DFT results

[r²SCAN+rVV10] C₁₈H₁₃Cl₂N₃OS in P1̄: density of states effective mass for electrons = 7.5 m0, effective conduction band density of states (300 K) = 5.2e+20 cm⁻³, CB1–CB2 separation = 0.10 eV, hole effective mass m_p* = 33 m0, hole density-of-states effective mass = 14 m0, VB effective density of states at 300 K = 1.3e+21 cm⁻³
[r²SCAN] Bi₅TiNbWO₁₅ in C2: density of states effective mass for electrons = 2.2 m0, effective conduction band density of states (300 K) = 8.1e+19 cm⁻³, CB1–CB2 separation = 0.69 eV, hole effective mass m_p* = 3.6 m0, hole density-of-states effective mass = 4.5 m0, VB effective density of states at 300 K = 2.4e+20 cm⁻³
[r²SCAN] Cs6Bi4O9 in P-1: density of states effective mass for electrons = 3.6 m0, effective conduction band density of states (300 K) = 1.7e+20 cm⁻³, CB1–CB2 separation = 0.48 eV, hole effective mass m_p* = 24 m0, hole density-of-states effective mass = 9.3 m0, VB effective density of states at 300 K = 7.1e+20 cm⁻³
[r²SCAN+U+rVV10] NaMoCl6 in P42/m: density of states effective mass for electrons = 3.2 m0, effective conduction band density of states (300 K) = 1.4e+20 cm⁻³, energy separation to the next conduction band of the same spin = 0.00 eV, hole effective mass m_p* = 8.1 m0, hole density-of-states effective mass = 10 m0, VB effective density of states at 300 K = 8.4e+20 cm⁻³